the gas-phase dissociative ionization e⁻ + Ir(PF3)4 → Ir(PF3)3⁺ + PF3 + 2 e⁻ was studied in r2SCAN-D4//ωB97X-D3(BJ) (remark: not checked against measurements), where its 0 K thermochemical limit for the reaction equals 9.40 eV.
Within ωB97M-V//ωB97X-D3(BJ), the gas-phase dissociative ionization e⁻ + TiCl3(SMe) → TiCl2(SMe) + Cl⁺ + 2 e⁻ (remark: not checked against measurements) is found to have a 0 K thermochemical limit for the reaction of 16.81 eV.
the reaction ZrFCl3(g) + e⁻ → ZrFCl2⁻(g) + Cl(g) was studied in PBE0-D3(BJ)//ωB97X-D3(BJ) (remark: not checked against measurements; a ground state's spin is unsure), where its 0 K thermochemical limit for the reaction equals 3.78 eV.
the gas-phase ion-pair formation e⁻ + C6F14 → CF3CF2CFCF2CF2CF3⁺ (rearranged) + F⁻ + e⁻ (parent molecule: perfluorohexane) was studied in PBE0-D3(BJ)//ωB97X-D3(BJ) (remark: not checked against measurements), where its 0 K thermochemical limit for the reaction equals 10.75 eV.
the gas-phase dissociative ionization e⁻ + AlMe(AsH3) → Al(AsH3) + CH3⁺ + 2 e⁻ was studied in r2SCAN-D4//ωB97X-D3(BJ) (remark: not checked against measurements), where its 0 K thermochemical limit for the reaction equals 12.73 eV.
the gas-phase dissociative ionization e⁻ + SnMe(OH) → SnMe + OH⁺ + 2 e⁻ was studied in r2SCAN-D4//ωB97X-D3(BJ) (remark: not checked against measurements), where its 0 K thermochemical limit for the reaction equals 16.88 eV.
Within PBE0-D3(BJ)//ωB97X-D3(BJ), the gas-phase ion-pair formation e⁻ + SnMe2(OMe)2 → SnMe2(OMe)⁺ + OCH3⁻ + e⁻ (remark: not checked against measurements) is found to have a 0 K thermochemical limit for the reaction of 8.38 eV.
Within CCSD(T)//ωB97X-D3(BJ), the gas-phase ion-pair formation e⁻ + GaMe2(CF3) → GaMe2⁺ + CF3⁻ + e⁻ (remark: not checked against measurements) is found to have a 0 K thermochemical limit for the reaction of 7.55 eV.
the gas-phase dissociative electron attachment e⁻ + OPh → Ph + O⁻ (parent molecule: phenoxyl radical) was studied in CCSD(T)//ωB97X-D3(BJ) (remark: not checked against measurements), where its 0 K thermochemical limit for the reaction equals 3.95 eV.
Within ωB97M-V//ωB97X-D3(BJ), the reaction V(SH)4(g) + e⁻ → V(SH)3⁺(g) + SH(g) + 2e⁻ (remark: not checked against measurements) is found to have a 0 K thermochemical limit for the reaction of 10.80 eV.
Within B2GP-PLYP-D3(BJ)//ωB97X-D3(BJ), the gas-phase dissociative ionization e⁻ + ZrH2F → ZrHF⁺ + H + 2 e⁻ (remark: not checked against measurements) is found to have a 0 K thermochemical limit for the reaction of 10.14 eV.
the Ge(OH)2 + Cl⁺ + 2e⁻ channel in the electron ionization of gas-phase GeCl(OH)2 was studied in PBE0-D3(BJ)//ωB97X-D3(BJ) (remark: not checked against measurements), where its 0 K thermochemical limit for the reaction equals 14.94 eV.